Compound  Space group  System  Method  Result  lab value
PbMgSSe  R3m, no. 160  -  DFT-r2SCAN  crystal density 6.054 g/cm^3; mean nearest-neighbour (NN) spacing 2.783 Å; a-axis lattice constant 4.010 Å; unit-cell parameter c 20.24 Å; mean Mg-site bond distance (CN = 6) 2.729 Å  -
CaMg5P4  P-3m1  -  DFT-r2SCAN  crystal density 2.321 g/cm^3; mean nearest-neighbour (NN) spacing 2.615 Å; a-axis lattice constant 4.182 Å; unit-cell parameter c 13.48 Å; mean P-site bond distance (CN = 7) 2.722 Å  -
Cs2KOCl  P4/mmm, no. 123  -  DFT-HSE06  crystal density 3.384 g/cm^3; mean nearest-neighbour (NN) spacing 2.973 Å; a-axis lattice constant 5.829 Å; unit-cell parameter c 5.147 Å; mean Cl-site bond distance (CN = 12) 3.966 Å  -
BaSrSc2Te6  Cm, no. 8  -  DFT-PBEsol  crystal density 5.035 g/cm^3; mean nearest-neighbour (NN) spacing 2.916 Å; a-axis lattice constant 15.28 Å; unit-cell edge length b 5.786 Å; unit-cell parameter c 8.279 Å; ∠(a, c) of the conventional cell 103.2 °  -
AgAlSe2  P-4m2  -  DFT-r2SCAN  crystal density 4.943 g/cm^3; mean nearest-neighbour (NN) spacing 2.473 Å; a-axis lattice constant 3.940 Å; unit-cell parameter c 6.336 Å; mean Al-site bond distance (CN = 4) 2.414 Å  AgAlSe2 (chalcopyrite, I-42d): density 5.07 g/cm³ (X-ray)
ordered HgS0.5Te0.5  R3m, no. 160  -  DFT-r2SCAN  crystal density 7.594 g/cm^3; mean nearest-neighbour (NN) spacing 2.634 Å; a-axis lattice constant 4.421 Å; unit-cell parameter c 21.73 Å; mean Hg-site bond distance (CN = 4) 2.716 Å  -
B5N4As  I-4, no. 82  -  DFT-r2SCAN  crystal density 4.217 g/cm^3; mean nearest-neighbour (NN) spacing 1.632 Å; a-axis lattice constant 6.132 Å; unit-cell parameter c 3.874 Å; mean As-site bond distance (CN = 4) 1.910 Å  -
MoNi3  Pm-3n, no. 223  -  DFT-r2SCAN  crystal density 9.599 g/cm^3; mean nearest-neighbour (NN) spacing 2.341 Å; a-axis lattice constant 4.549 Å; mean Mo-site bond distance (CN = 12) 2.543 Å  -
Mg4TiAg  P4/mmm, no. 123  -  DFT-PBEsol  crystal density 3.606 g/cm^3; mean nearest-neighbour (NN) spacing 2.879 Å; a-axis lattice constant 3.196 Å; unit-cell parameter c 11.40 Å; mean Ti-site bond distance (CN = 12) 3.032 Å  -
V2TiReS8  Pmm2, no. 25  -  r2SCAN+D3(BJ)  crystal density 4.660 g/cm^3; mean nearest-neighbour (NN) spacing 2.357 Å; a-axis lattice constant 3.173 Å; unit-cell edge length b 12.05 Å; unit-cell parameter c 5.522 Å; mean Re-site bond distance (CN = 6) 2.378 Å  -
CSi3Ge4  P3m1, no. 156  -  DFT-r2SCAN  crystal density 4.230 g/cm^3; mean nearest-neighbour (NN) spacing 2.225 Å; a-axis lattice constant 3.759 Å; unit-cell parameter c 12.41 Å; mean C-site bond distance (CN = 4) 2.169 Å  -
RbGaPH  P63mc, no. 186  -  DFT-r2SCAN  crystal density 3.617 g/cm^3; mean nearest-neighbour (NN) spacing 2.090 Å; a-axis lattice constant 3.956 Å; unit-cell parameter c 12.68 Å; average first-shell bond length around the Ga site 1.632 Å  -
Ca3MgPBiI2  Pm, no. 6  -  DFT-r2SCAN  crystal density 4.121 g/cm^3; mean nearest-neighbour (NN) spacing 2.899 Å; a-axis lattice constant 7.678 Å; unit-cell edge length b 4.392 Å; unit-cell parameter c 7.823 Å; ∠(a, c) of the conventional cell 102.8 °  -
Au2Br3Cl  Pm  at 4 GPa  r2SCAN+D3(BJ)  crystal density 8.047 g/cm^3; mean nearest-neighbour (NN) spacing 2.516 Å; min. Br–1NN distance 2.541 Å; longest Br–X distance (X = first-shell neighbor) 2.555 Å; (V − V0)/V0 -17.86 %  -
CaAgRhH6  F-43m, no. 216  -0.75% uniaxial deformation along [001]  DFT-r2SCAN  crystal density 4.965 g/cm^3; mean nearest-neighbour (NN) spacing 1.835 Å; min. Rh–1NN distance 1.651 Å; longest Rh–X distance (X = first-shell neighbor) 1.652 Å; average lateral strain 0.225 %  -
Pd2Sn2Se5S  Cm, no. 8  -  r2SCAN+rVV10  crystal density 5.605 g/cm^3; mean nearest-neighbour (NN) spacing 2.467 Å; a-axis lattice constant 15.30 Å; unit-cell edge length b 3.723 Å; unit-cell parameter c 9.559 Å; ∠(a, c) of the conventional cell 107.3 °  -
ordered Na0.75Li1.25Te  P-43m, no. 215  -  DFT-PBEsol  crystal density 3.253 g/cm^3; mean nearest-neighbour (NN) spacing 2.903 Å; a-axis lattice constant 6.793 Å; Li–neighbour distance averaged over the 4 closest atoms 2.919 Å; Na–neighbour distance averaged over the 4 closest atoms 2.983 Å  -
NaLi2AlF6  R-3, no. 148  -  DFT-r2SCAN  crystal density 2.851 g/cm^3; mean nearest-neighbour (NN) spacing 1.872 Å; a-axis lattice constant 5.160 Å; unit-cell parameter c 13.48 Å; mean Li-site bond distance (CN = 3) 1.888 Å  -
HfNbCAl  P63mc, no. 186  -  DFT-r2SCAN  crystal density 8.347 g/cm^3; mean nearest-neighbour (NN) spacing 2.382 Å; a-axis lattice constant 3.169 Å; unit-cell parameter c 14.20 Å; mean Al-site bond distance (CN = 12) 3.050 Å  -
Ca4Po3Te  Pm-3m, no. 221  under biaxial strain of +1.2% in the (001) plane  DFT-r2SCAN  crystal density 5.424 g/cm^3; mean nearest-neighbour (NN) spacing 3.237 Å; min. Ca–1NN distance 3.237 Å; longest Ca–X distance (X = first-shell neighbor) 3.289 Å; strain perpendicular to the (001) plane -0.397 %  -
HfRu2P2  I4/mmm, no. 139  -  DFT-r2SCAN  crystal density 10.17 g/cm^3; mean nearest-neighbour (NN) spacing 2.403 Å; a-axis lattice constant 3.955 Å; unit-cell parameter c 9.244 Å; mean Hf-site bond distance (CN = 16) 3.022 Å  -
GaAl2Sb3  C2221  -  DFT-r2SCAN  crystal density 4.623 g/cm^3; mean nearest-neighbour (NN) spacing 2.665 Å; a-axis lattice constant 6.163 Å; unit-cell edge length b 18.49 Å; unit-cell parameter c 6.164 Å; mean Sb-site bond distance (CN = 4) 2.669 Å  -
MnFe2Si3  Cmmm, no. 65  -  DFT-r2SCAN  crystal density 5.255 g/cm^3; mean nearest-neighbour (NN) spacing 2.400 Å; a-axis lattice constant 4.791 Å; unit-cell edge length b 8.411 Å; unit-cell parameter c 3.934 Å; mean Si-site bond distance (CN = 6) 2.411 Å  -
Cu3O  P-31m, no. 162  -  DFT-r2SCAN  crystal density 8.008 g/cm^3; mean nearest-neighbour (NN) spacing 2.057 Å; a-axis lattice constant 4.730 Å; unit-cell parameter c 4.424 Å; mean Cu-site bond distance (CN = 2) 2.057 Å  -
ScNi5  Cmmm, no. 65  -  DFT-r2SCAN  crystal density 7.932 g/cm^3; mean nearest-neighbour (NN) spacing 2.473 Å; a-axis lattice constant 3.612 Å; unit-cell edge length b 10.85 Å; unit-cell parameter c 3.616 Å; mean Sc-site bond distance (CN = 12) 2.594 Å  -
RhAu  I41/amd, no. 141  -  DFT-r2SCAN  crystal density 15.87 g/cm^3; mean nearest-neighbour (NN) spacing 2.796 Å; a-axis lattice constant 3.954 Å; unit-cell parameter c 8.026 Å; mean Au-site bond distance (CN = 12) 2.810 Å  -
α-Sn  Fd-3m, no. 227  -3% uniaxial deformation along [110]  DFT-r2SCAN  crystal density 5.646 g/cm^3; mean nearest-neighbour (NN) spacing 2.823 Å; min. Sn–1NN distance 2.823 Å; longest Sn–X distance (X = first-shell neighbor) 2.840 Å; average lateral strain 0.802 %  unstrained Sn (diamond, Fd-3m): density 5.765 g/cm³ (293 K)
Mg2ZnS3  P63/mcm, no. 193  -  DFT-r2SCAN  crystal density 3.103 g/cm^3; mean nearest-neighbour (NN) spacing 2.368 Å; a-axis lattice constant 6.370 Å; unit-cell parameter c 6.399 Å; average first-shell bond length around the S site 2.246 Å  -
LuScZnIn  I4/mmm, no. 139  -  DFT-r2SCAN  crystal density 7.739 g/cm^3; mean nearest-neighbour (NN) spacing 2.983 Å; a-axis lattice constant 4.921 Å; unit-cell parameter c 14.18 Å; Sc–neighbour distance averaged over the 13 closest atoms 3.188 Å; Lu–neighbour distance averaged over the 13 closest atoms 3.190 Å  -
Zr6Cr3Ir2Au  Cmmm, no. 65  -  DFT-r2SCAN  crystal density 9.893 g/cm^3; mean nearest-neighbour (NN) spacing 2.822 Å; a-axis lattice constant 4.686 Å; unit-cell edge length b 13.99 Å; unit-cell parameter c 6.578 Å; mean Au-site bond distance (CN = 14) 3.070 Å  -
Ti2Zr2N3  C2/m, no. 12  -  DFT-r2SCAN  crystal density 6.226 g/cm^3; mean nearest-neighbour (NN) spacing 2.132 Å; a-axis lattice constant 10.19 Å; unit-cell edge length b 3.084 Å; unit-cell parameter c 5.499 Å; ∠(a, c) of the conventional cell 98.70 °  -
KCaYF6  P-6  -  DFT-PBEsol  crystal density 3.994 g/cm^3; mean nearest-neighbour (NN) spacing 2.330 Å; a-axis lattice constant 6.255 Å; unit-cell parameter c 3.461 Å; mean K-site bond distance (CN = 6) 2.651 Å  -